Calculated properties

Formula & Space group & System & Functional & Remark & Result \\
\hline
Ti2Ge & - & (10-10) film, about 12 Å thick & HISS+SOC & - & work function 4.13 eV \\
orthorhombic TaWMo2Se8 & Imm2 & molybdenum-site scandium, 1 in 4 & r²SCAN+D3(BJ)-ATM & - & substitution energy -0.26 eV \\
trigonal SrNi2F6 & P-31m & (11-20) facet, 10.4 Å film & WC & - & electron affinity 4.71 eV \\
rhombohedral Nb2W5 & R-3m & - & optB88-vdW & - & theoretical band gap 0.00 eV \\
V2WSi2 & - & (100) film, about 10 Å thick (on the ordered crystal's own axes) & PBEsol & - & density of states within about 0.2 eV of the Fermi level 0.758 states/eV per atom \\
Ti10Ge3Si3 & P-62m & - & r²SCAN & - & density of states within about 0.4 eV of the Fermi level 0.653 states/eV per atom \\
trigonal TiPdTe4 & P-3m1 & titanium-site lead, 1 in 4 & rVV10 & - & substitution energy 1.61 eV \\
rhombohedral Sb & R-3m & Mg substituting for Sb, 1 in 32 & r²SCAN & - & density of states within about 0.4 eV of the Fermi level 0.198 states/eV per atom \\
rhombohedral KTlCl2 & R3m & potassium-site barium, 1 in 7 & LC-ωPBE & doubtful & theoretical widest gap near the Fermi level 5.349 eV \\
monoclinic tantalum dioxide & P21/c & (010) facet, 7.2 Å film & r²SCAN & - & electron affinity 3.81 eV \\
orthorhombic HfPtPd2 & Cmcm & (001) facet, 9.2 Å film & r²SCAN & - & surface energy 1.72 J/m² \\
orthorhombic pentatantalum trisilicide & Fmmm & tantalum-site silver (11-fold site), 1 in 20 & HSE06 & - & substitution energy 2.96 eV \\
tetragonal Pt6PdAl & P4/mmm & - & HSE03 & - & density of states within about 0.4 eV of the Fermi level 0.733 states/eV per atom \\
orthorhombic HfZr3N2 & Amm2 & (010) facet, 3.8 Å film & HSE06 & - & density of states within about 0.2 eV of the Fermi level 0.653 states/eV per atom \\
tetragonal ScRhNi2B & P4/mmm & neutral oxygen interstitial defect, 30-atom cell & r²SCAN & - & largest shift of a host atom 0.303 Å \\
trigonal SrRh2O6 & P-31m & neutral strontium self-interstitial, 27-atom cell, from the pure elements & PBEsol & doubtful & formation energy -3.86 eV \\
orthorhombic V3W2Mo3 & Immm & (100) facet, 7.7 Å film & HISS & - & theoretical band gap 0.00 eV \\
tetragonal Sc2HfGa & P4/mmm & (110) facet, 4.5 Å film & MS-PBEl & - & theoretical band gap 0.00 eV \\
beta-lead(IV) oxide & P42/mnm & (110) facet, 10.6 Å film & optB86b-vdW & - & ionization energy 7.37 eV \\
tetragonal magnesium tin nitride & I-42d & (110) facet, 8.5 Å film & LDA & - & electron affinity 4.69 eV \\
SrPt2In3 & Cmcm & - & r²SCAN & - & formation energy -0.67 eV per atom \\
CoGe2 & C2/m & (100) surface, 14.4 Å film & LDA & doubtful: it includes the strain energy of another functional's geometry & surface energy 1.36 J/m² \\
monoclinic Sc2MnFeCGe2 & Cm & - & BLYP & - & density of states within about 0.2 eV of the Fermi level 0.700 states/eV per atom; spin polarisation near the Fermi level -2.08 %; largest spin moment on one atom 0.985 μB \\
tetragonal NbIr & P4/mmm & - & HISS & - & density of states within about 0.2 eV of the Fermi level 0.641 states/eV per atom; mean Fermi velocity 7.485 10⁵ m/s \\
GeAs2Te4 & R-3m & sheet, 1 layer & LDA & - & electron affinity 4.37 eV \\
monoclinic Pd4CuSn & C2/m & (010) facet, 4.3 Å film & r²SCAN & - & work function 4.61 eV \\
tetragonal BaCu2P2 & P4/nmm & - & PBEsol & - & lowest optical phonon at the zone centre (negative if imaginary) 77.46 cm⁻¹ \\
Zr3TiSeTe7 & P3m1 & neutral Te vacancy (site 4 of 7), 36-atom cell, from the pure elements & rVV10 & - & formation energy 2.49 eV \\
rhombohedral SrTiSb2 & R-3m & (11-20) facet, 4.1 Å film & r²SCAN & - & mean distance to the nearest neighbour 2.843 Å; distance between the film's outermost nuclei 2.462 Å; shortest distance between two atoms 2.688 Å \\
hexagonal Mg2RuIn & P63/mmc & - & PBEsol & without LO-TO splitting & highest zone-center phonon 311 cm⁻¹ \\
SrAuAl4Ge2 & R-3m & neutral Sr vacancy, 32-atom cell & rSCAN & - & density of states within about 0.4 eV of the Fermi level 0.267 states/eV per atom \\
CdInPSe & - & (11-20) film, about 8 Å thick (on the ordered crystal's own axes), with Sb for the outermost P & WC & - & electron affinity 3.76 eV \\